{"formula": "Rb2Cu2TiS4", "sg": "P42/mcm", "xc": "HSE06", "calculated direct gap E_g^dir [eV]": 3.00}
{"formula": "Sn2OClF", "sg": "Cmme", "xc": "r²SCAN+rVV10", "ΔE_f [eV/atom]": -1.67}
{"formula": "Ag2InRhF8", "sg": "P2", "xc": "r²SCAN+rVV10", "net magnetization [μB/atom]": 0.00}
{"formula": "Ti2Mo3Ge3", "sg": "Fmm2", "xc": "r²SCAN+rVV10, from the Fermi surface", "mean intraband plasma frequency [eV]": 2.17}